Os1 Ta1 Zr1 (Imma) was studied in DFT (r2SCAN), where its maximum ρλ over the transport axes equals 18.2 ×10⁻¹⁶ Ω m². Within DFT (r2SCAN), Be3 Nb1 (R-3m) is found to have a maximum ρλ over the transport axes of 24.3 ×10⁻¹⁶ Ω m². B2 C1 Pr1 Pt2 (I4/mmm) was studied in DFT (r2SCAN), where its maximum ρλ over the transport axes equals 13.5 ×10⁻¹⁶ Ω m². Ag2 Ba1 Mg1 Zn1 (Imm2) was studied in DFT (r2SCAN), where its maximum ρλ over the transport axes equals 19.5 ×10⁻¹⁶ Ω m². B1 In1 Pt1 Rh2 (P4/mmm) was studied in DFT (r2SCAN), where its maximum ρλ over the transport axes equals 98.0 ×10⁻¹⁶ Ω m². Within DFT (r2SCAN), Li4RhH4 (I4/m) is found to have a maximum ρλ over the transport axes of 25.2 ×10⁻¹⁶ Ω m². WPt9Cu2 (P4/mmm) was studied in DFT (r2SCAN), where its maximum ρλ over the transport axes equals 13.7 ×10⁻¹⁶ Ω m². BaAgIn2 (R3m) was studied in DFT (r2SCAN), where its maximum ρλ over the transport axes equals 28.6 ×10⁻¹⁶ Ω m². Within DFT (r2SCAN), Ge3 Ni2 Y2 (Cmcm) is found to have a maximum ρλ over the transport axes of 39.9 ×10⁻¹⁶ Ω m². Bi1 Ni1 Se1 (Pmn2_1) was studied in DFT (r2SCAN), where its maximum ρλ over the transport axes equals 24.3 ×10⁻¹⁶ Ω m² and its transport spin polarization Pt equals 6 %. Within DFT (r2SCAN), Bi3 Cu1 Pd12 (P4/mmm) is found to have a maximum ρλ over the transport axes of 42.3 ×10⁻¹⁶ Ω m². Al5 Ir4 Pd1 (P4/mmm) was studied in DFT (r2SCAN), where its maximum ρλ over the transport axes equals 26.3 ×10⁻¹⁶ Ω m². Co6 Fe1 (I4/mmm) was studied in DFT (r2SCAN), where its maximum ρλ over the transport axes equals 8.14 ×10⁻¹⁶ Ω m² and its transport spin polarization Pt equals 58 %. Within DFT (r2SCAN), La9 Mg5 Ni4 (P4/mmm) is found to have a maximum ρλ over the transport axes of 38.6 ×10⁻¹⁶ Ω m². Al3 Mo1 Zr4 (P4/mmm) was studied in DFT (r2SCAN), where its maximum ρλ over the transport axes equals 66.4 ×10⁻¹⁶ Ω m². Within DFT (r2SCAN), Cu4 La3 O2 Sb4 (I4/mmm) is found to have a maximum ρλ over the transport axes of 421 ×10⁻¹⁶ Ω m². Ga3 In1 La2 Zn4 (P-4m2) was studied in DFT (r2SCAN), where its maximum ρλ over the transport axes equals 28.3 ×10⁻¹⁶ Ω m². B2 Hf2 In1 Ru5 (P4/mbm) was studied in DFT (r2SCAN), where its maximum ρλ over the transport axes equals 21.4 ×10⁻¹⁶ Ω m². Within DFT (r2SCAN), C1 Mo1 V1 (P3m1) is found to have a maximum ρλ over the transport axes of 10.2 ×10⁻¹⁶ Ω m². Within DFT (r2SCAN), Hf1 Rh1 Zr1 (P4/mmm) is found to have a maximum ρλ over the transport axes of 17.2 ×10⁻¹⁶ Ω m². Ag1 Cd2 Ga1 Se4 (Pm) was studied in r2SCAN+rVV10, where its maximum ρλ over the transport axes equals 843 ×10⁻¹⁶ Ω m². Within DFT (r2SCAN), Ag1 Ga4 La2 Ni3 (P-4m2) is found to have a maximum ρλ over the transport axes of 24.8 ×10⁻¹⁶ Ω m². In1 La2 Pt4 Zn3 (P-4m2) was studied in DFT (r2SCAN), where its maximum ρλ over the transport axes equals 20.0 ×10⁻¹⁶ Ω m². Within DFT (r2SCAN), Cu4 Ge1 La1 P2 (P4/nmm) is found to have a maximum ρλ over the transport axes of 18.6 ×10⁻¹⁶ Ω m². Within DFT (r2SCAN), Au5 La2 Si3 (Ibam) is found to have a maximum ρλ over the transport axes of 22.2 ×10⁻¹⁶ Ω m². Pd4P (Pm) was studied in DFT (r2SCAN), where its maximum ρλ over the transport axes equals 46.5 ×10⁻¹⁶ Ω m². Within DFT (r2SCAN), Ba1 Cu2 Rh1 (R3m) is found to have a maximum ρλ over the transport axes of 57.3 ×10⁻¹⁶ Ω m². Within DFT (r2SCAN), Y3ZnSn3 (C2/m) is found to have a maximum ρλ over the transport axes of 55.8 ×10⁻¹⁶ Ω m² and a transport spin polarization Pt of 11 %. Within DFT (r2SCAN), Ca1 Ni3 Si2 (C2/m) is found to have a maximum ρλ over the transport axes of 22.9 ×10⁻¹⁶ Ω m². Ir3 La8 Se1 Te4 (R-3m) was studied in r2SCAN+rVV10, where its maximum ρλ over the transport axes equals 39.6 ×10⁻¹⁶ Ω m² and its transport spin polarization Pt equals -8 %. Within DFT (r2SCAN), Ba1 In1 Pd1 Sn2 (I4mm) is found to have a maximum ρλ over the transport axes of 24.4 ×10⁻¹⁶ Ω m². Within DFT (r2SCAN), Co4Pd3 (I4/mmm) is found to have a maximum ρλ over the transport axes of 12.7 ×10⁻¹⁶ Ω m² and a transport spin polarization Pt of 39 %.